Within HSE06@PBE, indium gallium sulfide (InGaS₂) [R3m] is found to have a calculated smallest direct gap of 1.627 eV.